| formula | system | theory | remark | result |
|---|---|---|---|---|
| hydroxylated monoclinic HfO2(001) surface (7.6 bridging OH/nm²) | C atom (bonded to 3 H and C; one of 2 alike) of intact adsorbed iPrOH, coverage 0.95 per nm² | r2SCAN+rVV10 | - | r(C-H) 1.09 Å; internuclear distance of the carbon-carbon bond 1.51 Å; height h above the top non-H atom of the adsorbate-free slab 3.0 Å |
| bare (100)-oriented copper surface | C atom (bonded to H and 2 C, and to Cu of the surface) of intact adsorbed acetylacetone (enol), coverage 0.99 per nm² | r2SCAN+rVV10 | - | r(C-H) 1.08 Å; shortest C–C bond length 1.41 Å; length of the longest carbon–carbon bond 1.45 Å; adsorbate–substrate bond distance d(C–Cu) 2.23 Å; height h above the top non-H atom of the adsorbate-free slab 2.2 Å |
| α-cristobalite SiO2 (101) with silanol number αOH = 4.9 nm⁻² (single silanols) | C atom (in C8H17CoN2; bonded to 3 H and C; C-C 1.50 Å) of the adsorbed product of the step O-H* + Co(iPr-amd)2 → O-Co(iPr-amd)* + HiPr-amd (iPr-amd = N,N'-diisopropylacetamidinato), coverage 0.61 per nm² | r2SCAN+rVV10 | the product may have lower forms | r(C-H) 1.09 Å; height h above the top non-H atom of the adsorbate-free slab 4.1 Å |